Compound; Case; Theory; Remark; Result
interstitial H in the near-interface region of the Al₂O₃/In-terminated InP(001) system; 9.1 Å into the InP from interface 1, the upper cation-terminated (001) face of InP against Al2O3, bonded to 1 P at charge +1, bonded to 1 In at charge -1; TASK; "one site in one model; a metastable level in HSE06; the same calculation in HSE06 missed its lab check"; ε(+1/0) − E_VBM, InP 1.45 eV
In dangling bond (backed by two P and one O) with Si in place of the In near the interface of HfO2 on In-terminated InP(001); depth 1.0 Å in InP from interface 2, between its lower cation-terminated (001) face and HfO₂; HISS; "one site in one model; one charge is only metastable; the same calculation in HSE06 missed its lab check"; ε(+2/0) − E_VBM, InP 1.92 eV